Simulation summary

According to r²SCAN + T-matrix and Boltzmann transport, B at the O position in bixbyite indium oxide (Ia-3) (charge state +5, off-site B (interstitial–vacancy-like), free-carrier scattering neglected, defect concentration 1×10²⁰ cm⁻³) (remark: this method missed its lab check on dopants that give free carriers; the defect's scattering is probably a little low) has a κ_L (300 K, boundary MFP 20 nm) of 2.83 W/mK, a κ_L (300 K, boundary MFP 100 nm) of 4.12 W/mK and a κ_L (300 K, boundary MFP 1000 nm) of 6.56 W/mK.
At the PBEsol (partly with r²SCAN force constants) + T-matrix and Boltzmann transport level, V_O in indium gallium zinc oxide (R3m) (1×10²⁰ cm⁻³ neutral defects on Ga1In3-coordinated oxygen sites of the ordered structure) (remark: the same calculation in r2SCAN missed its lab check; the real, disordered material conducts heat much less well; a lower structure may have been missed; this charge state may not be the stable one) shows a phonon thermal conductivity parallel to the c-axis at room temperature of 12.1 W/mK.
At the r²SCAN + T-matrix and Boltzmann transport level, Li on Si's site in 3C-SiC (F-43m) (charge -1, 2 unpaired electrons, no free-carrier scattering) (remark: this method missed its lab check on dopants that give free carriers; the defect's scattering is probably a little low; leaves out scattering by the defect's spin or reorientation; may not be converged in the phonon mesh; rough, as its electronic state depends on the k-points) shows a lattice thermal conductivity at room temperature for a defect concentration of 1 × 10¹⁷ cm⁻³ of 504 W/mK, a lattice thermal conductivity at room temperature for a defect concentration of 1 × 10¹⁸ cm⁻³ of 494 W/mK, a κ_lat(300 K) at a defect concentration of 1×10¹⁹ cm⁻³ of 426 W/mK, a phonon thermal conductivity at room temperature and a defect density of 1 × 10²⁰ cm⁻³ of 242 W/mK and a κ_ph (T = 300 K, n_def = 1 × 10²¹ cm⁻³) of 96.1 W/mK.
At the PBEsol (partly with r²SCAN force constants) + T-matrix and Boltzmann transport level, a Zn interstitial in β-gallium oxide (C2/m) (1 × 10²⁰ defects per cm³ in the +2 charge state, phonon-carrier scattering not included, axes chosen so that b < c < a) (remark: the same calculation in r2SCAN missed its lab check on dopants that give free carriers; the defect's scattering is probably a little low) shows a lattice thermal conductivity κ_lat in the [100] direction at room temperature of 9.47 W/mK, a κ_L along b at room temperature of 14.7 W/mK and a phonon thermal conductivity normal to the (001) plane at room temperature of 12.6 W/mK.
At the PBEsol (partly with r²SCAN force constants) + T-matrix and Boltzmann transport level, Ga at the Zn position in cubic zinc telluride (charge state +1, free-carrier scattering neglected, defect concentration 1 × 10²⁰ cm⁻³) (remark: the same calculation in r2SCAN missed its lab check on dopants that give free carriers) shows a κ_L (300 K, defect mass perturbation only) of 21.6 W/mK.
At the HSE06 (partly with r²SCAN force constants) + T-matrix and Boltzmann transport level, Mn at the Hf position in monoclinic hafnium oxide (P21/c) (1 × 10^20 defects per cm^3, each with charge -2 and 5 unpaired electrons, no scattering by free carriers, mean over crystal directions) (remark: the same calculation in r2SCAN missed its lab check on dopants that give free carriers; the defect's scattering is probably a little low; leaves out scattering by the defect's spin or reorientation; the host's anharmonic force constants fit less well than usual) shows a κ_L (300 K, boundary MFP 20 nm) of 4.90 W/mK, a κ_L (300 K, boundary MFP 100 nm) of 7.43 W/mK and a κ_L (300 K, boundary MFP 1000 nm) of 10.2 W/mK.
At the r²SCAN + T-matrix and Boltzmann transport level, B at the Si position in β-silicon nitride (P63/m) (charge state 0, 1 unpaired electron, defect density 1e20 cm⁻³, isotropic average) (remark: this method missed its lab check; leaves out scattering by the defect's spin or reorientation; this method makes the pure crystal's conductivity far too high) shows a κ_L (300 K, boundary MFP 20 nm) of 20.6 W/mK, a κ_L (300 K, boundary MFP 100 nm) of 47.7 W/mK and a κ_L (300 K, boundary MFP 1000 nm) of 99.2 W/mK.